{"formula": "Ca2Ni3F15", "sg": "P1", "xc": "r²SCAN+U", "largest atomic moment [μB]": 0.88, "magnetisation [T]": 0.05}